Compound; Functional; Remark; 300 K min. thermal conductivity (Cahill-Pohl) [W/(m·K)]; Cahill-Pohl minimum thermal conductivity at high temperature [W/(m·K)]; Speed of sound (longitudinal) [km/s]; Transverse elastic wave velocity [km/s]
an amorphous solid of 50.0% Se, 50.0% Te by atoms; r²SCAN+rVV10; "a learned potential made the glass; its conductivities tend to be high"; 0.23; 0.23; 2.08; 1.10
a-As30Ge24Te26Se20; r²SCAN+rVV10; "a learned potential made the glass; its conductivities tend to be high"; 0.29; 0.30; 2.45; 1.34
amorphous 56.2ZrO2–39.6HfO2–4.2Lu2O3 (mol%); r²SCAN+rVV10; a learned potential made the glass; 0.99; 1.1; 5.34; 2.76
a-Si76H24 (density 2.129 g/cm³); r²SCAN+rVV10; a learned potential made the glass; 1.1; 1.3; 7.09; 4.10
amorphous Al70Mg30 oxide; r²SCAN+rVV10; a learned potential made the glass; 1.4; 1.8; 7.84; 4.23
a-C60H23Si9O8 (density 2.259 g/cm³); r²SCAN+rVV10; a learned potential made the glass; 1.8; 2.8; 9.77; 5.55
an amorphous solid of 10.0% Ga, 25.0% Ge, 65.0% Se by atoms; r²SCAN+rVV10; "a learned potential made the glass; its conductivities tend to be high"; 0.28; 0.29; 2.35; 1.29
amorphous 23.9Nb2O5–21Al2O3–29TiO2–26.1GeO2 (mol%); r²SCAN+rVV10; a learned potential made the glass; 1.1; 1.2; 5.60; 3.08
a-Ge29As22Te49; r²SCAN+rVV10; "a learned potential made the glass; its conductivities tend to be high"; 0.28; 0.29; 2.42; 1.33
a-As26Se41S33; r²SCAN+rVV10; "a learned potential made the glass; its conductivities tend to be high"; 0.28; 0.28; 2.27; 1.22
amorphous Si53Al47 oxynitride with 22% N; r²SCAN+rVV10; a learned potential made the glass; 1.3; 1.7; 7.49; 4.22
amorphous 58.4HfO2–29.2SiO2–12.4La2O3 (mol%); r²SCAN+rVV10; a learned potential made the glass; 0.85; 0.93; 4.62; 2.39
amorphous 74.4SiO2–12.8La2O3–9.3MgO–3.5K2O (mol%); r²SCAN+rVV10; a learned potential made the glass; 0.92; 1.0; 5.17; 2.81
a-Hf0.72Sr0.28O1.067N0.436; r²SCAN+rVV10; a learned potential made the glass; 0.76; 0.82; 4.35; 2.24
a-Si0.89Al0.11O0.993N0.635; r²SCAN+rVV10; a learned potential made the glass; 1.4; 1.8; 8.02; 4.64
amorphous 75SiO2–19Al2O3–6CaO (mol%); r²SCAN+rVV10; a learned potential made the glass; 1.1; 1.2; 6.08; 3.53